Calculated properties

diamond cubic silicon, interstitial yttrium atom (Y$_\text{i}$), charge +2, spin 1/2, about C3v symmetry, nucleus: Si with 4 Si at 2.35 Å, 5.99 Å from the atom with the most spin, mean of 3 alike
functional: HSE
remark: the isotropic part lacks core polarization
principal ²⁹Si hyperfine value (smallest in size): -15.3 MHz
principal ²⁹Si hyperfine value (middle in size): -15.5 MHz
principal ²⁹Si hyperfine value (largest in size): -17.2 MHz